Simulation summary

monoclinic (P21/c) Hf0.5Zr0.5O2 with Sc on 6.25% of the cation sites and compensating vacancies on 1.56% of the O sites, clamped to the polar phase's (001) plane at +2% biaxial strain, in its own lowest orientation, one quasi-random Hf15Zr15Sc2O63 cell by PBEsol (remark: not checked against measurements) → mean static permittivity (at fixed strain) 19.1, static permittivity normal to the film (at fixed strain, with its long axis in the film's plane and its twofold axis in the film's plane) 21.4, mean optical permittivity 5.07, lowest principal static permittivity (at fixed strain) 16.3, middle principal static permittivity (at fixed strain) 19.4, highest principal static permittivity (at fixed strain) 21.4
Mg/Ti co-substituted wurtzite GaN with cation-site fractions of 8.33% Mg and 8.33% Ti, (0001) growth plane, +2% biaxial strain, disorder represented by a single quasi-random Ga40Mg4Ti4N48 supercell by PBEsol (remark: not checked against measurements) → longitudinal sound speed along c at open circuit 7.37 km/s
single oxygen vacancy co-decorated with H and F near the amorphous Al2O3/amorphous InGaZnO4 heterointerface, 0.7 Å deep in a-InGaZnO4, measured from interface 2 by HISS (remark: one site in one model; not checked against measurements) → binding energy (positive if bound) relative to a free H atom and a free F atom (charge +1 before and after) 7.41 eV, binding energy (positive if bound) relative to a free H atom and a free F atom (charge 0 before and after) 8.11 eV
polar Pca2₁ Hf0.5Zr0.5O2 with cation-site La and anion-site F fractions of 3.12% and 1.56% respectively, unstressed, disorder represented by a single Zr16Hf15LaO63F quasirandom cell by r2SCAN+rVV10 (remark: not checked against measurements) → Hill bulk modulus 213 GPa, Hill shear modulus 110 GPa
(NH2 + H)/Si(100)-(2×1) (one pair per dimer, all NH2 on one side of the row), Si atom (bonded to H and 3 Cl, and to N of the surface) of intact adsorbed SiHCl3, surface coverage 0.85 nm⁻² by r2SCAN ΔSCF on r2SCAN+rVV10 geometries (remark: not checked against measurements) → core-level Si 2p3/2 binding-energy shift (relative to Si bonded to H and 3 Cl in gaseous SiHCl3) -2.86 eV, initial-state part of the Si 2p3/2 shift (relative to Si bonded to H and 3 Cl in gaseous SiHCl3) -1.07 eV, final-state (screening) part of the Si 2p3/2 shift (relative to Si bonded to H and 3 Cl in gaseous SiHCl3) -1.79 eV
InSb, ruthenium-on-indium substitution by r2SCAN+rVV10 with HSE06 band edges (remark: this method missed its lab check) → highest stable charge 1 e, lowest stable charge 0.00 e
α-cristobalite SiO2(101) slab terminated by 4.9 single Si–OH groups per nm² of surface, etch step (*O)3ZrF + HCl(g) → (*O)2ZrClF···*OH (HCl adding across the Zr-O back bond; Zr in place of the reacting Si atom), simulation cell of 1.63 nm² by transition-state theory on HSE06-D3(BJ)//r2SCAN+rVV10 with a ωB97M-V cluster correction (remark: r2SCAN+rVV10 missed its lab check on barriers) → log10 of the rate of crossing the barrier in s⁻¹ (from the gas at 1 Torr, per free site, 25 °C) 4.4, log10 of the rate of crossing the barrier in s⁻¹ (from the gas at 1 Torr, per free site, 250 °C) 3.6, log10 of the rate of crossing the barrier in s⁻¹ (from the gas at 1 Torr, per free site, 600 °C) 3.2
a-In–Ga–Zn–O with cation ratio In:Ga:Zn = 1:3:2, O atom (bonded to 2 In and 1 Ga at 1.85 to 2.22 Å), defect-free quenched configuration #1 by r²SCAN (remark: such values missed their lab check; a learned potential made the glass) → quadrupole coupling C_Q of ¹⁷O 5.20 MHz, field-gradient asymmetry η 0.29